ordered In0.75Ga0.25Se0.5S0.5 in P3m1, biaxially strained by -1.5% in the (0001) plane; PET-OMat-S+D3(BJ) (machine-learned potential); energy relative to the unstrained structure: 3.238 meV/atom; average in-plane stress (tensile positive): -1.361 GPa
Pb2SnHfO6 in R3m, ε_[11-20] = -1.5%, uniaxial; GGA-PBE; lattice constant a: 5.862 Å; unit-cell parameter c: 14.63 Å; theoretical density: 9.334 g/cm^3; mean nearest-neighbour distance: 2.134 Å; shortest O–X distance (X in the first shell): 2.032 Å; longest O–neighbour distance in the first coordination sphere: 2.152 Å
ordered Hf0.8Zr0.2Se2 in P-3m1; PBE+D3(BJ); calculated E_g: 0.2 eV
cadmium telluride in P6222; HSE06@PBE; calculated minimum direct band gap: 0.899 eV [observed: CdTe (zincblende, F-43m): band gap = 1.43 eV (298 K)]
WTiV2O8 in P2/m; PET-OMat-S (machine-learned potential); average volume per atom: 11 Å^3/atom
ordered Ba0.5Ca0.5ZrO3 in I-42m; GGA-PBEsol; average electron effective mass: 0.98 m_0
ordered Hf0.5Ti0.5O2 in I41/amd; MACE-MPA-0+D3(BJ) (machine-learned potential); average volume per atom: 12 Å^3/atom
FeNi2Hg3 in Fd-3m; GGA-PBE; calculated E_CBM − E_VBM over the mesh k-points only (may exceed the true E_g, taken as 0 if below 0.1 eV): 0.00 eV
ordered Sc0.5Al0.5N in C2/m; GW (G0W0@PBEsol); calculated E_g: 3.0 eV
wurtzite indium(III) arsenide in P63mc, biaxially strained by -2.4% in the (11-20) plane; DFT-LDA; strain along the (11-20) plane normal: 2.161 %
HfZr4NbN6 in Cm, +3% biaxial strain in the (001) plane, other dimensions held; r2SCAN meta-GGA; DOS within ~0.4 eV of E_F: 0.367 states/eV per atom; energy relative to the unstrained structure: 39.41 meV/atom; average in-plane stress (tensile positive): 16.91 GPa
SnSSe in P3m1, ε_[1-100] = -1.2%, uniaxial; PBE+D3(BJ); average volume per atom: 24 Å^3/atom